Calculated properties

## bare TiN(100), tricarbonyl(trimethylenemethane)ruthenium adsorbed on a full inhibitor layer of acetone (bound by acetone → C3H5O* + ½ H2; 3.4 per nm²), 1.78 nm² cell
r2SCAN+rVV10 results
remark: its electronic state is in doubt
shortest adsorbate–surface O–Ti distance (O of the adsorbate, Ti of the surface): 2.30 Å
height of the precursor's Ru relative to the undisturbed layer's topmost non-H atom: 1.7 Å
Q_Bader(adsorbate): -0.04 e